Computed values

compound  space group  method  volume per atom [Å3/atom]
monoclinic NbWMoC3  Cm  PET-OMAD-S (machine-learned potential)  10.6